DFT results

tetragonal BaSr₂ReO₆ in I4/m, no. 87 | r2SCAN meta-GGA (remark: doubtful: the cell and its end members may not have kept one structure) | energy of mixing ΔE_mix (reference states: Ba₃ReO₆ and Sr₃ReO₆, both in space group I4/m) 94.99 meV atom⁻¹